At the r²SCAN level, orthorhombic RhCa₂Ba (Cmcm, orthorhombic) shows an absorption of a small sphere in water (400 to 700 nm) of 26 μm²/μm³ and an absorption of a small sphere in water (700 to 1350 nm) of 7.5 μm²/μm³.

At the r²SCAN level, orthorhombic Ga₄IrRuSc₂ (Amm2, orthorhombic) shows an absorption of a small sphere in water (400 to 700 nm) of 18 μm²/μm³ and an absorption of a small sphere in water (700 to 1350 nm) of 5.5 μm²/μm³.

According to r²SCAN, tetragonal Zn₅YBa₄ (P4/mmm, tetragonal) has an absorption of a small sphere in water (400 to 700 nm) of 32 μm²/μm³ and an absorption of a small sphere in water (700 to 1350 nm) of 7.6 μm²/μm³.

According to r²SCAN, tetragonal AlTa₂Zr (P4mm, tetragonal) has an absorption of a small sphere in water (400 to 700 nm) of 11 μm²/μm³ and an absorption of a small sphere in water (700 to 1350 nm) of 4.4 μm²/μm³.